DFT results

When the recoil ejection of TiCl from the surface of initially bare TiN(100), with N replaced by 3 Cl at 2.8 per nm² (outward normal kick, whole TiCl moiety with shared ligands, anchored by 1 Ti-N, 3 Ti-Cl and 1 Cl-Ti bonds, Ti 0.48 Å below the highest atom, 0.71 nm² cell, 0 K) is calculated with r2SCAN molecular dynamics (remark: not checked against measurements), the estimated final outward KE of escaped TiCl following a recoil of 10.74 eV is 0.70 eV and the estimated final outward KE of escaped TiCl following a recoil of 11.19 eV is 1.53 eV.